Calculated properties

aqueous [Mo(NH2OH)(H2O)5]³⁺ ion, octahedral, quartet, ligand bound by 1 O on N, protonated at amine N; ligand, in any protonation state: hydroxylamine by B3LYP-D4/C-PCM with no outer waters -> bond length from Mo to the ligand's O on N 2.045 Å, minimum Mo–O(H2O) bond distance 2.145 Å, largest Mo–O_w bond distance 2.176 Å